Compound, Symmetry, Case, Functional, Remark, Result
gas-phase dissociative electron attachment e⁻ + Zr(MeCp)2Me(OMe) → Zr(MeCp)Me(OMe)⁻ + MeCp, -, -, B2GP-PLYP-D3(BJ)//ωB97X-D3(BJ), not checked against measurements, thermochemical threshold energy at 0 K 3.88 eV
3C-carborundum, F-43m, B_i, r2SCAN, -, "distance from the B atom to its nearest neighbour, C (charge +2) 1.65 Å; distance from the B atom to its nearest neighbour, C (charge +1) 1.68 Å"
β-trisilicon tetranitride, -, "O_i, charge -1, spin 1/2, about Cs symmetry, nucleus: O with 1 Si at 1.76 Å, part of the defect and with the most spin", HSE06, this charge is never the stable one, isotropic ¹⁷O hyperfine coupling a -44.0 MHz; axial ¹⁷O hyperfine coupling b (A∥ = a + 2b) -121 MHz; quadrupole coupling eQVzz/h of ¹⁷O -12.2 MHz; field-gradient asymmetry η 0.47; net spin on the atom (in its Voronoi cell) 0.762 electrons; net s spin on the atom (in its PAW sphere) 0.011 electrons
amorphous form of HfF4, -, "reaction Hf* + 4 F* + 4 Sn(acac)2(g) → Hf vacancy + Hf(acac)4(g) + 4 SnF(acac)(g) at a top Hf atom (originally bonded to 6 F), surface unit cell of 1.39 nm²", HSE06-D3(BJ)//r2SCAN+rVV10, r2SCAN+rVV10 missed its lab check on which materials etch; one site of one small amorphous model, overall reaction energy per atom removed 1.87 eV
"HfO2(-111) (monoclinic, fluorinated, F coverage 18.3 nm⁻²)", -, "C atom (bonded to 3 F and C; one of 2 alike) of intact adsorbed hexafluoroacetylacetone (enol), adsorbed at an areal density of 0.76/nm²", r2SCAN on r2SCAN+rVV10 geometries, "the surface is metastable, as it has a lower form; a bond of the surface opens", "Bader charge of C (ground state) 1.90 e; Bader charge of C (with the core hole, counting its charge) 0.94 e; adsorbate's gain of Bader electrons with the core hole (which overstates the charge transfer) 0.07; range of the initial-state C 1s shifts over the like atoms (highest less lowest) 0.14 eV"
amorphous In-Zn oxide (In:Zn = 5:1), -, "O atom (bonded to 3 In; 2.77 Å from the defect) at an O vacancy (charge +2; the missing O was bonded to 3 In; nearest metals In at 2.0 Å, In at 2.3 Å, In at 2.7 Å, In at 3.2 Å and In at 3.3 Å)", LAK on r2SCAN geometries, such values missed their lab check; a learned potential made the glass, quadrupole coupling C_Q of ¹⁷O 3.84 MHz
"a-SiN:H ([H] = 20 at.%, cell composition Si44N62H26)", -, "one N2 molecule, at the bottleneck of one simulation cell, in a ring of 8 Si and 8 N, centered 1.37 Å from the nearest atom of the unperturbed glass, shortest contact N–H 2.02 Å", r2SCAN+rVV10, "the glass is a bond-switching model; for the intact gas, which may also react with the glass", length of the hop over the barrier 4.7 Å; largest net move of an atom of the glass in the hop over the barrier 0.5 Å; barrier of that single hop from its shallower side (at coarser settings) 1.10 eV; barrier of that single hop from its deeper side (at coarser settings) 2.01 eV
gaseous CrOF2, -, name: difluorooxochromium, ωB97X-D3(BJ), -, Cr-O distance 1.528 Å; Cr-F distance (center to ligand) 1.744 Å; F-Cr-F angle 117 degrees; F-Cr-O angle 122 degrees
LuNiAl4, Cmcm, "r2SCAN structure, axes a < c < b", r2SCAN + Boltzmann transport with a constant mean free path, this method missed its lab check; so anisotropic that a polycrystal's value can lie far from the mean, apparent carrier density from the size of the mean Hall coefficient at 295 K 2.87 ×10²² cm⁻³; Hall mobility at 295 K per nm of mean free path 1.32 cm²/(V s)
orthorhombic osmium diboride, -, "crystal structure from r2SCAN, cell edges a, c, b in order of increasing length", HSE06, -, mean Fermi velocity 8.03 ×10⁵ m/s
N on O's site in amorphous In-Ga-Zn oxide (In:Ga:Zn = 2:2:1), -, "at an O site originally bonded to Ga at 1.86 Å, In at 2.09 Å, In at 2.23 Å", HSE06, "a learned potential made the glass; not checked against measurements, and a related check on crystals missed; one site in one model; includes a lasting rearrangement of the glass", transition level above valence band (+1/-1) 1.80 eV
the reaction PtCl2(CO)2(g) + 2 SiH3CH3(g) → PtSi(s) + SiCl2(g) + 2 CO(g) + 3 H2(g) + 2 CH3(g), -, -, optB88-vdW//rev-vdW-DF2, "this method missed its lab check, putting depositions too far uphill", electronic reaction energy 3.89 eV; reaction free energy with each gas at 1 bar (200 °C) 0.28 eV; reaction free energy with each gas at 1 bar (300 °C) -0.38 eV; reaction free energy with each gas at 1 bar (400 °C) -1.03 eV
ruthenium metal, P63/mmc, "unsupported 0.21-nm-thick nanosheet with (0001) faces, made, 1 monolayer", PBEsol on rescaled r2SCAN geometries, this method missed its lab check on elements' work functions, work function 5.51 eV
AuCd-type MoIr, -, -, TASK, not checked against measurements, "product ρλ of resistivity and mean free path (constant mean free path, along a) 6.44 ×10⁻¹⁶ Ω m²; product ρλ of resistivity and mean free path (constant mean free path, along b) 6.04 ×10⁻¹⁶ Ω m²; product ρλ of resistivity and mean free path (constant mean free path, along c) 8.22 ×10⁻¹⁶ Ω m²; product ρλ of resistivity and mean free path (constant mean free path, averaged over directions) 6.78 ×10⁻¹⁶ Ω m²"
α-quartz SiO2, P3221, "Hf on Si's site next to interstitial H, net spin 1 μB at charge 0 and 0 μB at charge -1, in a metastable form at charge 0", r2SCAN, one charge is never the lowest (negative U); one vibration describes it poorly; such values missed their lab check, "Huang Rhys factor (charge 0, from the geometry of charge -1) 60; effective phonon energy (charge 0, along the 0/-1 configuration coordinate) 27 meV; Huang Rhys factor (charge -1, from the geometry of charge 0) 53; effective phonon energy (charge -1, along the 0/-1 configuration coordinate) 54 meV; emission width at 0 K (hole capture at charge -1) 0.61 eV"
gaseous Ni(iPr-fmd)2, -, "iPr-fmd: N,N'-diisopropylformamidinato", r2SCAN-D4//PBE0-D3(BJ), a ground state's spin is unsure, energy of the triplet relative to the singlet 18.7 kJ/mol